First-principles data

- Ti2NiSi2 (C2/m, no. 12): DFT-r2SCAN magnetic moment 0.00 μB per atom
- Mg3CdZn12S16 (I-43m, no. 217): DFT-r2SCAN density 3.76 g/cm³, energy above competing phases 18 meV/atom, cohesive energy 3.29 eV/atom
- Te3SeO8 (P-1, no. 2): r2SCAN+rVV10 depth of the self-trapped hole's level 1.45 eV, hole self-trapping energy 0.547 eV
- NbV3O8 (Cmmm, no. 65): DFT-HSE06 calculated least direct gap 1.59 eV, density 5.02 g/cm³, energy above competing phases 36 meV/atom